First-principles data

Ba3Sr3O2S4 in Cm, No. 8
functional: BEEF-vdW
m_h* (harmonic average over directions): 0.781 m_0

InGaAlSb3 in Cm, No. 8
functional: r²SCAN
m_h* (harmonic average over directions): 0.104 m_0
G_VRH: 29.29 GPa
Young's modulus (Voigt–Reuss–Hill average): 73.71 GPa
Poisson's ratio from the Hill-averaged bulk and shear moduli: 0.258
Vickers hardness predicted by an empirical model: 4.423 GPa

RbKScF5 in Pmmm, No. 47
functional: r²SCAN
remark: doubtful
m_h* (harmonic average over directions): 4.657 m_0

NaSrCO3F in P-6m2
functional: GGA-PBEsol
remark: doubtful
m_h* (harmonic average over directions): 1.735 m_0

GeHfO3 in R3m, No. 160
functional: GGA-PBEsol
m_h* (harmonic average over directions): 1.389 m_0
G_VRH: 46.21 GPa
Young's modulus (Voigt–Reuss–Hill average): 123.4 GPa
elastic stiffness coefficient c11: 246.1 GPa
elastic stiffness coefficient c12: 139.8 GPa

BaAu2SnS2Se2 in C2, No. 5
functional: r²SCAN
m_h* (harmonic average over directions): 0.596 m_0
G_VRH: 10.29 GPa
Young's modulus (Voigt–Reuss–Hill average): 27.58 GPa
Poisson's ratio from the Hill-averaged bulk and shear moduli: 0.341
longitudinal wave velocity of the polycrystalline aggregate: 2.580 km s⁻¹

TePI in P3m1
functional: rVV10
m_h* (harmonic average over directions): 0.350 m_0
G_VRH: 17.38 GPa
Young's modulus (Voigt–Reuss–Hill average): 43.79 GPa
elastic stiffness coefficient c11: 73.26 GPa
elastic stiffness coefficient c12: 20.30 GPa

InSbS in P2_1/m, No. 11
functional: vdW-DF2
m_h* (harmonic average over directions): 0.608 m_0

KInO2 in P63/mmc
functional: LDA
remark: doubtful
m_h* (harmonic average over directions): 1.599 m_0

GeSi4C4Sn in I-4, No. 82
functional: HSE
remark: doubtful
m_h* (harmonic average over directions): 0.679 m_0

HfTeH2 in R3m
functional: optB88-vdW
m_h* (harmonic average over directions): 0.272 m_0
G_VRH: 60.20 GPa
Young's modulus (Voigt–Reuss–Hill average): 148.6 GPa
elastic stiffness coefficient c11: 199.5 GPa
elastic stiffness coefficient c12: 53.51 GPa

Cs2TlInI4 in P2/m, No. 10
functional: mTASK
remark: doubtful
m_h* (harmonic average over directions): 1.750 m_0